Calculations on the (10-11) surface of Mg2Hf2Pt3 [R-3m] (7.8 Å film) with HSE06 yield a calculated E_gap of 0.00 eV. Calculations on the (11-20) face of SZr2 [P-3m1, no. 164] (d_slab = 3.5 Å) with HISS yield a calculated E_gap of 0.00 eV. With DD-r2SCANH, we obtain for cubic BaSnO3 [Pm-3m] a calculated E_gap of 3.41 eV. As measured, BaSnO3 (Pm-3m) has a band gap of 3.1 eV (perovskite). Calculations on Si5Sn3Y4 [C2, no. 5] with HISS yield a calculated E_gap of 0.00 eV. Calculations on the (010) face of HfIn2O7Si [Cm, no. 8] (d_slab = 13.2 Å) with LDA yield a calculated E_gap of 2.51 eV. Calculations on the (11-20) face of Cl2FrK [R-3m, no. 166] (d_slab = 4.7 Å) with PBEsol yield a calculated E_gap of 4.49 eV. With vdW-DF3-opt2, we obtain for Ge2PtZr2 [C2/m, no. 12] a calculated E_gap of 0.00 eV. Calculations on the (100) surface of RbK2NbO4 [I-42m] (8.9 Å film) with PBEsol yield a calculated E_gap of 2.52 eV. Calculations on Al2Ni [C2/m, no. 12] with r2SCAN yield a calculated E_gap of 0.00 eV. With r2SCAN, we obtain for Ir8Rh [I4/mmm, no. 139] a calculated E_gap of 0.00 eV. With r2SCAN+SOC, we obtain for fluorite-type radium fluoride a calculated E_gap of 6.42 eV. Calculations on PdPtTi2 [C2/m, no. 12] with PBEsol yield a calculated E_gap of 0.00 eV. Calculations on the (001) face of In6LaRh4 [I-42m, no. 121] (d_slab = 14.9 Å) with HSE06 yield a calculated E_gap of 0.00 eV. With HSE06, we obtain for Ag2BiCa2Sb [Pmc21, no. 26] a calculated E_gap of 0.32 eV. Calculations on NbO5Ta [P4/nmm, no. 129] with TM yield a calculated E_gap of 2.77 eV. With vdW-DF-C09, we obtain for the (010) face of Mg2Nb2O7 [C2/m, no. 12] (d_slab = 13.1 Å) a calculated E_gap of 3.58 eV. Calculations on Cu2Pt3Ag4 [Imm2] with r2SCAN yield a calculated E_gap of 0.00 eV. Calculations on Co2CuSn4 [R-3m, no. 166] with vdW-DF-C09 yield a calculated E_gap of 0.00 eV. With HSE06+D3, we obtain for HfSnS4 [P21/m] a calculated E_gap of 2.11 eV. With r2SCAN+SOC, we obtain for AuS2ScSeSn [Cmcm, no. 63] a calculated E_gap of 0.52 eV. Calculations on MgS3Te2Zn4 [R3m, no. 160] with HSE03 yield a calculated E_gap of 1.07 eV. With AM05, we obtain for Mn2IrO4 [Cmmm] a calculated E_gap of 0.00 eV. With r2SCAN, we obtain for the (0001) face of Ag4CuS2 [R-3m, no. 166] (d_slab = 14.2 Å) a calculated E_gap of 0.00 eV. With HSE06, we obtain for ScAlN2 [P3m1] a calculated E_gap of 4.36 eV. Calculations on the (100) face of GeIn5 [Cmmm, no. 65] (d_slab = 10.6 Å) with HSE03 yield a calculated E_gap of 0.00 eV. Calculations on the (100) face of NTiZr2 [Immm, no. 71] (d_slab = 4.9 Å) with HSE06 yield a calculated E_gap of 0.00 eV. With M05-2X, we obtain for SSeTe2Zn4 [I-42m, no. 121] a calculated E_gap of 4.22 eV. Calculations on GeSe6Sn5 [C2/m, no. 12] with HSE12s yield a calculated E_gap of 0.00 eV. With PBEsol+DMFT, we obtain for Ni2PbSn3Zn [Cm, no. 8] a calculated E_gap of 0.00 eV. With HSE06, we obtain for a slab cut parallel to the (11-20) plane of CdInSbSe (thickness ≈ 9 Å, indices referred to the ordered cell, Bi substituted for the outermost Sb) a calculated E_gap of 1.71 eV. Calculations on Pd8SSi2 [C2/m, no. 12] with PBEsol yield a calculated E_gap of 0.00 eV. Calculations on FeSbZr [P63mc, no. 186] with r2SCAN yield a calculated E_gap of 0.00 eV.